Computed values

Calculations on a Zn atom (neighbours O at 1.99, 2.02 and 2.16 Å; H at 1.72 and 1.96 Å; nearest metal In at 2.87 Å; 1.72 Å from the defect) at an O vacancy holding two H (charge 0; as two H on metals; the missing O was bonded to 3 In and 1 Zn; nearest metals In at 1.8 Å, Zn at 2.0 Å, In at 2.2 Å, In at 2.6 Å and Ga at 3.5 Å) in amorphous InGaZnO4 with LAK ΔSCF on r2SCAN geometries (remark: not checked against measurements; a learned potential made the glass; includes a lasting rearrangement of the glass) yield a core-level Zn 2p binding-energy shift (relative to its element's mean in the defect-free film) of 0.68 eV.